{"compound": "the reaction cyclo[C(CH2CH3)(SiH3)CHCHCHCH]* → cyclo[C(CH2CH3)(SiH2)CHCHCHCH]* + H* on Ni/Si-terminated NiSi(111)", "method": "RPBE//rev-vdW-DF2", "remark": "no saddle, as the path falls straight to the products", "energy of the proposed path's top above the adsorbed reactant [eV]": 0.08, "energy of the proposed path's top relative to the gas-phase reactant [eV]": -0.05}